First-principles data

At the PBEsol level, Y4SiGeSe2 (Cmmm) (on the lattice of Y4SiGeTe2) shows a density of states within about 0.2 eV of the Fermi level of 0.214 states/eV per atom.
At the HSE06 level, hexagonal strontium nickelate (uniaxial strain ∥ [1-100]: +3%) shows a volume of 12.1 Å³ per atom.
At the r2SCAN level, BiAlF6 (R-3) (remark: doubtful: two programs disagree under PBEsol) shows an extinction coefficient at 193 nm of 0.259.
According to r2SCAN, FeRh5Ni2 (#139) has a volume of 13.0 Å³ per atom.
According to PET-OMAD-S (machine-learned potential), Mg2CuInSe4 (#82) (under an applied pressure of 6 GPa) has a volume of 22.9 Å³ per atom.
At the HSE12s level, Ca2Pd2GaSn3 (#8) (under an applied pressure of 0.5 GPa) shows a volume of 22.0 Å³ per atom.
At the SevenNet-l3i5 (machine-learned potential) level, Fe2Co4AlSi (#129) shows an energy of formation of -0.41 eV per atom.
At the MS-B86bl level, Sr2TaO4 (#139) shows a volume of 14.9 Å³ per atom.
According to SOGGA11, Mg4Pt2PdCu (R-3m) has a volume of 16.0 Å³ per atom.
At the PBEsol level, MgCdRh8Zn4Ge2 (I4/mmm) shows an energy of formation of -0.48 eV per atom.
At the r2SCAN level, La3In3ZrTe8 (#166) shows a bulk modulus of 24 GPa.
At the PBEsol level, Cd5OS4 (I-4m2) (remark: doubtful) shows a static permittivity of 12.1.
According to PBEsol, ordered CdS0.6Se0.4 (#8) has a hole mass (harmonic mean over directions) of 0.226 m_e.
According to LDA, C18H12N2S2 (#2) has a calculated smallest direct gap of 0.709 eV.
At the PBEsol+DMFT level, Zn7CuO8 (#123) (biaxially strained by +2% in the (110) plane, cell otherwise fixed) shows a largest lasting moment of a d shell in the paramagnet of 0.929 μB and a largest instantaneous moment of a d shell of 0.966 μB.
According to HSE12, XeC2O4F2 (#12) (biaxially strained by -4.5% in the (100) plane, cell otherwise fixed) has a mean electron mass of 2.04 electron masses.
At the PBEsol level, SnBiTe3 (#11) shows an energy of formation of -0.17 eV per atom.
At the PBEsol level, CaAuCd3 (#107) shows an energy of formation of -0.34 eV per atom.
According to PBEsol, ordered PbS0.4Se0.2Te0.4 (#107) (under an applied pressure of 1.5 GPa) has a volume of 28.8 Å³ per atom.
According to r2SCAN, MoRh (#38) has a density of states within about 0.4 eV of the Fermi level of 0.770 states/eV per atom.
According to SevenNet-l3i5 (machine-learned potential), Ti2AlC MAX phase (#194) (uniaxial strain ∥ [0001]: -2%) has an energy relative to the unstrained cell of 3.863 meV/atom and a uniaxial stress, positive in tension of -4.443 GPa.
According to MGGAC, PtZn2Ge (#194) (biaxially strained by +1.5% in the (0001) plane) has a calculated band gap of 0.00 eV.
At the r2SCAN level, Ag4In3Sn2Sb (#156) shows a density of 7.827 g/cm³, a mean distance to the nearest neighbour of 2.835 Å, a lattice constant a of 4.537 Å and a mean distance from the Ag site to its 8 nearest neighbours of 2.885 Å.
According to PBEsol, Co2O3 (Ia-3) has a volume of 8.6 Å³ per atom.